formula	symmetry	system	method	remark	result
Bi2O2Te	I4/mmm	(116) surface	r²SCAN+D4	-	surface energy σ 0.55 J/m^2
TiBiNaO₄	Pbcm, No. 57	-	r²SCAN+rVV10	or more	heaviest principal electron mass 50 m_e; maximum eigenvalue of the hole effective-mass tensor 50 m_e
Ga₂V₂C	P6₃/mmc, No. 194	-	r2SCAN	-	ΔEf -0.47 eV/atom
Al₂GaTi	I4/mmm, No. 139	-	r2SCAN	-	V/N 15.6 Å^3/atom
GaZn₂AgSe₄	I4̄2m, No. 121	face: (1 1 2)	a learned potential, on slabs that it relaxed and DFT didn't	-	area-weighted surface energy of the Wulff shape (MLIP-relaxed slabs, no DFT relaxation) 0.53 J/m^2; relative area of the predominant {hkl} family on the equilibrium crystal shape (ECS), from MLIP-optimized slabs without DFT reoptimization 56 %; Wulff shape flatness (MLIP-relaxed slabs, no DFT relaxation) 1.01; elongation of the Wulff polyhedron based on surface slabs relaxed by a machine-learned force field instead of DFT 1; Wulff shape sphericity (MLIP-relaxed slabs, no DFT relaxation) 0.92; Wulff area fraction of {112} from slabs relaxed with a machine-learned potential and not with DFT 0.00 %
CoTiGe	F4̄3m, No. 216	-	r2SCAN	-	V/N 14.8 Å^3/atom
CaSrTeSe	P4/nmm, No. 129	-	r²SCAN+rVV10	-	density 4.45 g/cc; energy above the convex hull of competing phases 37 meV per atom; E_coh per atom 4.49 eV/atom
AlSi₁₂C₁₂NH	P3̄m1, No. 164	-	the single-layer tool (HSE06, on r²SCAN+rVV10's structure)	-	HSE06 energy gap of a single layer in vacuum 0.97 eV
NaMg₅Cr₄Si₅O₂₄As	I4̄c2, No. 120	-	r²SCAN+U	-	calculated electronic band gap 3.58 eV
K3GdI6	C2	-	r²SCAN+rVV10	-	ΔEf -1.64 eV/atom
AuCu3-type Pd₃Lu(1 1 0)	-	-	r²SCAN+rVV10	-	work function φ 4.24 eV
Cd2SiTe4	I-4	-	HSE06+D3	-	calculated smallest valence-to-conduction band separation at the same k-point 1.90 eV; calculated band gap with SOC 1.62 eV; density 5.91 g/cc; energy above the convex hull of competing phases -10 meV per atom
AlMgBa	P4/nmm, No. 129	-	r2SCAN	-	average vacancy-set energy 1.08 eV
Re9Al8Si10	P4/nmm	-	r2SCAN	-	ΔEf -0.49 eV/atom
PtRuP8F24	Cmm2	(021) surface	r²SCAN+rVV10	-	surface energy σ 0.11 J/m^2
BaW2O7	P-3	-	HSE06	-	calculated smallest valence-to-conduction band separation at the same k-point 3.82 eV